Q: What does DD-PBE0 on HSE06 geometries give for a vacancy–yttrium defect pair (V_O–Y_Al) in α-aluminium oxide [R-3c, No. 167] (charge -1, spin 1/2, about C1 symmetry, nucleus: O with 3 Al at 1.80 to 1.92 Å and 1 Y at 2.27 Å, 2.27 Å from the atom with the most spin)?
A: The isotropic ¹⁷O hyperfine constant A_iso is -22.0 MHz, the ¹⁷O dipolar hyperfine coupling T (A∥ = a_iso + 2T) is -4.82 MHz, the oxygen-17 quadrupole coupling constant (QCC) is 2.94 MHz and the integrated spin magnetization in the atom's Voronoi volume is 0.042 electrons.

Q: What does PBEsol on HSE06 geometries give for a copper–tin defect pair (Cu_i–Sn_Hf) in monoclinic hafnium dioxide [P21/c, No. 14] (charge +2, spin 1/2, about C1 symmetry, nucleus: O with 1 Cu at 1.90 Å and 3 Hf at 2.13 to 2.20 Å, 1.9 Å from the atom with the most spin)?
A: The isotropic ¹⁷O hyperfine constant A_iso is -25.7 MHz, the ¹⁷O dipolar hyperfine coupling T (A∥ = a_iso + 2T) is -18.4 MHz, the oxygen-17 quadrupole coupling constant (QCC) is -3.64 MHz and the integrated spin magnetization in the atom's Voronoi volume is 0.109 electrons.

Q: What does r2SCAN on HSE06 geometries give for a niobium–germanium defect pair (Nb_Zr–Ge_Zr) in monoclinic zirconium oxide [P21/c, No. 14] (charge 0, spin 1/2, about C1 symmetry, nucleus: O with 3 Zr at 2.09 to 2.17 Å, 2.54 Å from the atom with the most spin) (remark: this charge is never the stable one; in a test radical the isotropic part was over 25% off the all-electron value)?
A: The isotropic ¹⁷O hyperfine constant A_iso is -38.3 MHz and the ¹⁷O dipolar hyperfine coupling T (A∥ = a_iso + 2T) is -5.56 MHz.

Q: What does r2SCAN on HSE06 geometries give for a silicon–silicon defect pair (Si_Hf–Si_Hf) in ordered Hf0.5Zr0.5O2 [Pc, No. 7] (polar orthorhombic phase, Hf and Zr in alternate (001) planes, charge +1, spin 1/2, about C1 symmetry, nucleus: O with 1 Si at 1.81 Å and 2 Zr at 2.33 to 2.66 Å, with the most spin) (remark: a lower, rearranged state exists; in a test radical the isotropic part was over 25% off the all-electron value)?
A: The isotropic ¹⁷O hyperfine constant A_iso is -88.7 MHz and the ¹⁷O dipolar hyperfine coupling T (A∥ = a_iso + 2T) is -106 MHz.